First-principles data

cubic Laves phase GdIr2; DFT-r2SCAN; calculated density: 16.62 g/cc; formation energy with respect to competing phases: -170 meV atom⁻¹; cohesive energy (E_coh): 6.92 eV per atom; DOS(EF): 0.45 per eV per atom
AlGeLiO4 (Imma, #74); DFT-r2SCAN; calculated density: 4.46 g/cc; cohesive energy (E_coh): 5.33 eV per atom
F6KKr2P (Fm-3m, #225); DFT-r2SCAN; calculated density: 3.11 g/cc; formation energy with respect to competing phases: 56 meV atom⁻¹; cohesive energy (E_coh): 3.30 eV per atom
BaCa2Pt3 (Cmcm, #63); r2SCAN+rVV10; calculated density: 9.02 g/cc; formation energy with respect to competing phases: 72 meV atom⁻¹; cohesive energy (E_coh): 5.01 eV per atom; DOS(EF): 0.11 per eV per atom
Br2CsF (P4mm, #99); DFT-r2SCAN; calculated density: 3.84 g/cc
BaY3Pb2 (P4/nmm); DFT-PBE; calculated density: 6.63 g/cc; formation energy with respect to competing phases: 75 meV atom⁻¹; cohesive energy (E_coh): 3.85 eV per atom; DOS(EF): 1.01 per eV per atom
NiSi2Y2 (C2/m, #12); DFT-r2SCAN; calculated density: 5.14 g/cc; formation energy with respect to competing phases: 21 meV atom⁻¹; cohesive energy (E_coh): 5.30 eV per atom; DOS(EF): 0.46 per eV per atom
Ca2HfSb2Sc (P-4m2, #115); DFT-r2SCAN; calculated density: 5.66 g/cc; formation energy with respect to competing phases: 111 meV atom⁻¹; cohesive energy (E_coh): 4.13 eV per atom; DOS(EF): 0.28 per eV per atom